Computed values

| compound | case | theory | remark | activation barrier from the adsorbed reactant [eV] |
|---|---|---|---|---|
| RhH(CO)4(ads) → Rh(CO)4(ads) + H(ads) on Rh(111) at a CO precoverage of 7.9 nm⁻² | lateral cell area: 1.01 nm² | r2SCAN+rVV10//rev-vdW-DF2 | the same calculation in rev-vdW-DF2 missed its lab check on clean surfaces' barriers; a bond is so stretched that an adsorbate may be little more than its pieces; a ligand is bound by another atom than usual; a pose with a barely broken bond is lower; an adsorbed state may be short-lived; only an estimate, as no saddle converged; the slab's lower magnetic state isn't used | 0.13 |